Calculated properties

compound  case  functional  remark  shortest In-In internuclear distance in the cluster [Å]  min. distance to a surface nitrogen atom [Å]  Q$_{Bader}$ of the cluster [e]  cluster net spin magnetic moment from Hirshfeld analysis [μ_B]  cluster–substrate binding energy excluding the relaxation of the detached cluster (positive = bound) [eV]
In_3 supported on β-Si$_{3}$N$_{4}$ (10-10) with 4.5 NH$_{2}$ per nm² and 4.5 NH per nm²  lowest heaped or upright form  r²SCAN+rVV10  may include a change of the surface itself  2.84  2.37  0.02  0.9  1.46